First-principles data

Q: What does HSE06-D3(BJ)//r2SCAN+rVV10 give for the etch step (*O)SiF3 + H(g) → *O• + SiHF3(g) (H• breaking the last Si-O back bond, from the Si side; once the site has reacted with 1 HF) on hydroxylated (0001) surface of α-quartz SiO2 with 9.7 geminal Si-OH groups per nm² (1.44 nm² cell)?
A: The calculated gap of the thin slab with its surface states (before the step) is 7.45 eV, the highest occupied level of the slab (before the step, relative to vacuum) is -9.12 eV, the lowest unoccupied level of the slab (before the step, relative to vacuum) is -1.66 eV, the calculated gap of the thin slab with its surface states (at the transition state) is 2.64 eV, the calculated gap of the thin slab with its surface states (after the step, with any gaseous product gone) is 3.16 eV and the highest occupied level of the slab (after the step, with any gaseous product gone, relative to vacuum) is -9.05 eV.

Task: estimate the HSE06-D3(BJ)//r2SCAN+rVV10 result for the etch step (*N)2(*NH)SiCl + Cl2(g) → (*N)(*NH)SiCl2 + *NCl (Cl2 breaking the Si-N back bond (to *N)) on β-Si3N4(0001) with a mixed termination of 6.0 NH2 nm⁻² and 6.0 NH nm⁻² (1.50 nm² cell).
Answer: calculated gap of the thin slab with its surface states (before the step) 4.36 eV, highest occupied level of the slab (before the step, relative to vacuum) -5.13 eV, lowest unoccupied level of the slab (before the step, relative to vacuum) -0.77 eV and calculated gap of the thin slab with its surface states (with the products adsorbed) 4.40 eV

Task: estimate the r2SCAN+rVV10 result for the etch step H(g) → H (on the site's neighbour Si), with the surface's Si-Si parted (the first reaction of H• near the Ge-Si back bond of (*Ge)(*Si)(*SiCl)GeCl) on Cl-terminated Si0.5Ge0.5(100)-(2×1) with one Cl per dimer atom (near the site: one Si that starts bonded to Si at 2.35, Si at 2.37, Si at 2.38 and Ge at 2.41 Å, 1.22 nm² cell) (remark: its k-points omit Γ, so the gap may be too wide; one random arrangement of the alloy).
Answer: calculated gap of the thin slab with its surface states (before the step) 1.48 eV and calculated gap of the thin slab with its surface states (with the products adsorbed) 0.74 eV

Q: What does HSE06-D3(BJ)//r2SCAN+rVV10 give for the etch step F(g) → F (on the site's own Si), with the surface's Si-Si parted (the first reaction of F• near the Si-Si dimer bond of (*Si)2(*SiF)SiF; biaxially strained by -2%) on dimerized Si(100)-(2×1) with one terminal Si-F bond per dimer atom (1.14 nm² cell) (remark: its k-points omit Γ, so the gap may be too wide; the etchant has already bound at the start; the saddle may be that of another motion)?
A: The calculated gap of the thin slab with its surface states (at the transition state) is 0.84 eV.

Task: estimate the HSE06-D3(BJ)//r2SCAN+rVV10 result for the etch step *GeBr + HBr(g) → *GeBr-Br + H (on 1 O) (HBr splitting its H-Br bond; once the site has reacted with 1 HBr) on pristine (110) facet of rutile-phase GeO2 (1.07 nm² cell) (remark: sensitive to the slab's thickness).
Answer: calculated gap of the thin slab with its surface states (before the step) 3.07 eV, highest occupied level of the slab (before the step, relative to vacuum) -8.55 eV and lowest unoccupied level of the slab (before the step, relative to vacuum) -5.48 eV

Task: estimate the HSE06-D3(BJ)//r2SCAN+rVV10 result for the etch step (*N)(*O)2SiF + H2O(g) → (*N)(*O)SiF(OH) + *OH (H2O breaking the Si-O back bond) on amorphous Si2N2O with 1.7 NH2, 3.4 OH and 3.4 NH per nm² (at the Si that starts bonded to F at 1.59, O at 1.62, O at 1.62 and N at 1.70 Å, whose 1.62 Å bond breaks, 1.18 nm² cell) (remark: one patch of a glass that a learned potential made; one site of one small amorphous model; the surface is metastable, as it has a lower form).
Answer: calculated gap of the thin slab with its surface states (before the step) 5.28 eV, highest occupied level of the slab (before the step, relative to vacuum) -6.67 eV and lowest unoccupied level of the slab (before the step, relative to vacuum) -1.39 eV

Q: What does HSE06-D3(BJ)//r2SCAN+rVV10 give for the etch step SF4(g) → F (on 1 Mg) + SF3 (on 2 Mg and 1 O), with the surface's Mg-O parted (SF4 breaking its S-F bond) on pristine MgO(100) (1.41 nm² cell)?
A: The calculated gap of the thin slab with its surface states (before the step) is 4.87 eV, the highest occupied level of the slab (before the step, relative to vacuum) is -6.11 eV, the lowest unoccupied level of the slab (before the step, relative to vacuum) is -1.24 eV and the calculated gap of the thin slab with its surface states (with the products adsorbed) is 4.82 eV.

Task: estimate the r2SCAN+rVV10 result for the etch step (*Ge)(*GeH)2Ge• + BCl3(g) → (*Ge)(*GeH)2GeCl + BCl2(g) (the dangling bond taking Cl from BCl3) on Ge(110) with a single hydrogen atom chemisorbed on each first-layer germanium atom (1.36 nm² cell) (remark: its k-points omit Γ, so the gap may be too wide).
Answer: calculated gap of the thin slab with its surface states (before the step) 0.81 eV, calculated gap of the thin slab with its surface states (at the transition state) 1.73 eV and calculated gap of the thin slab with its surface states (after the step, with any gaseous product gone) 2.13 eV

Q: What does r2SCAN+rVV10 give for the etch step *Ta + *OH + HF(g) + H2O(g) → *Ta-F + H2O(g) + H2O(g) (HF turning OH into H2O, with H2O as the proton's relay) on a-Ta2O5 (4.7 OH/nm²) (at a site with one Ta that starts bonded to O at 1.88, O at 1.89, O at 1.90, O at 1.91 and O at 2.05 Å, 1.27 nm² cell) (remark: one patch of a glass that a learned potential made; the saddle may be that of another motion; the surface is metastable, as it has a lower form)?
A: The calculated gap of the thin slab with its surface states (at the transition state) is 3.72 eV.

Task: estimate the HSE06-D3(BJ)//r2SCAN+rVV10 result for the reaction Si2H6(g) → SiH3* + SiH3* (dissociative adsorption; SiH3 goes to the N atom and SiH3 to the Al atom) at two bonded surface atoms (bare Al and bare N) on adsorbate-free AlN(10-10) (1.23 nm² cell) (remark: its k-points omit Γ, so the gap may be too wide).
Answer: calculated gap of the thin slab with its surface states (before the step) 4.17 eV, highest occupied level of the slab (before the step, relative to vacuum) -6.33 eV and lowest unoccupied level of the slab (before the step, relative to vacuum) -2.16 eV

Task: estimate the r2SCAN+rVV10 result for the etch step Cl2(g) → Cl (on 1 O and 1 Zn) + Cl (on 2 Zn), with the surface's Zn-O formed, and Zn-O parted (Cl2 breaking its Cl-Cl bond) on ZnO(10-10) (wurtzite, P6_3mc, clean surface) (1.34 nm² cell).
Answer: calculated gap of the thin slab with its surface states (before the step) 1.23 eV, calculated gap of the thin slab with its surface states (at the transition state) 1.24 eV and calculated gap of the thin slab with its surface states (with the products adsorbed) 1.24 eV

Q: What does HSE06-D3(BJ)//r2SCAN+rVV10 give for the reaction O-H* + O-Ta(NtBu)(NEt2)2* → (O)2Ta(NtBu)(NEt2)* + HNEt2 (later ligand exchange; following O-H* + Ta(NtBu)(NEt2)3 → O-Ta(NtBu)(NEt2)2* + HNEt2; the grafted Ta is bonded to two O and one OH of the surface) on hydroxylated monoclinic HfO2(001), with 7.6 bridging OH per nm² (1.06 nm² cell)?
A: The calculated gap of the thin slab with its surface states (before the step) is 4.33 eV, the highest occupied level of the slab (before the step, relative to vacuum) is -5.83 eV, the lowest unoccupied level of the slab (before the step, relative to vacuum) is -1.50 eV, the calculated gap of the thin slab with its surface states (at the transition state) is 4.13 eV, the calculated gap of the thin slab with its surface states (after the step, with any gaseous product gone) is 4.00 eV and the highest occupied level of the slab (after the step, with any gaseous product gone, relative to vacuum) is -5.79 eV.

Task: estimate the HSE06-D3(BJ)//r2SCAN+rVV10 result for a neutral Sn atom on Al's site in adsorbate-free AlN(11-20) (1.07 nm² cell) (remark: its k-points omit Γ, so the gap may be too wide; the reference has a trapped carrier, so it depends on that one's depth).
Answer: calculated gap of the thin slab with its surface states (with Sn in the fifth atomic layer) 0.81 eV, highest occupied level of the slab (with Sn in the fifth atomic layer, relative to vacuum) -3.30 eV and lowest unoccupied level of the slab (with Sn in the fifth atomic layer, relative to vacuum) -2.49 eV

Task: estimate the HSE06-D3(BJ)//r2SCAN+rVV10 result for the reaction OH* + N2H4 → NHNH2* + H2O (surface group's replacement) on hydroxylated α-Al2O3(0001) surface bearing 15.3 bridging OH per nm² (1.37 nm² cell).
Answer: calculated gap of the thin slab with its surface states (before the step) 5.65 eV, highest occupied level of the slab (before the step, relative to vacuum) -6.33 eV, lowest unoccupied level of the slab (before the step, relative to vacuum) -0.68 eV and calculated gap of the thin slab with its surface states (at the transition state) 4.66 eV

Task: estimate the HSE06-D3(BJ)//r2SCAN+rVV10 result for the reaction NH2* + MeOH → OMe* + NH3 (surface group's replacement) on GaN(10-10) passivated with one NH2 group per top-layer Ga and one H atom per top-layer N (0.99 nm² cell).
Answer: calculated gap of the thin slab with its surface states (before the step) 3.57 eV, highest occupied level of the slab (before the step, relative to vacuum) -5.72 eV, lowest unoccupied level of the slab (before the step, relative to vacuum) -2.15 eV, calculated gap of the thin slab with its surface states (at the transition state) 3.55 eV, calculated gap of the thin slab with its surface states (after the step, with any gaseous product gone) 3.58 eV and highest occupied level of the slab (after the step, with any gaseous product gone, relative to vacuum) -5.77 eV